{"compound": "α-Al2O3", "space_group": "R-3c", "system": "Cl on O's site next to a vacancy of Al, charge +1, spin 1/2, about C1 symmetry, nucleus: Al with 6 O at 1.81 to 2.01 Å, 1.92 Å from the atom with the most spin", "method": "r2SCAN on HSE06 geometries", "remark": "the ground state is unsure; the isotropic part lacks core polarization", "²⁷Al Fermi contact coupling A_iso [MHz]": -15.5, "b(²⁷Al) = (A∥ − A_iso)/2 [MHz]": 0.70}
{"compound": "AlN", "system": "aluminum on the nitrogen site, charge +1, spin 3/2, about C3v symmetry, nucleus: Al with 4 N at 1.87 to 1.90 Å, 4.91 Å from the atom with the most spin, mean of 6 alike", "method": "HSE06", "remark": "the isotropic part lacks core polarization", "²⁷Al Fermi contact coupling A_iso [MHz]": 4.00, "b(²⁷Al) = (A∥ − A_iso)/2 [MHz]": 0.54}